Calculated properties

* RbMg4Sb3 (R-3m): AK13 electron effective mass m* 0.39 m₀
* BaAgAuSe2 (Cmme): GGA-PBEsol electron effective mass m* 0.27 m₀